DFT results

[r2SCANh] Sn7STe6 in #166: volume = 31.0 Å³/atom
[mBEEF] ScInS2 (scandium indium sulfide) in #194: hole mass (harmonic mean over directions) = 0.324 m_e
[PBEsol] K-Ag-Bi compound K3Ag3Bi2 in #166 (remark: doubtful): static dielectric constant = 16.4
[LDA] Hg3Zn2Te5 (mercury zinc telluride) in #119, uniaxial strain ε = -2.4% along [001]: volume = 31.0 Å³/atom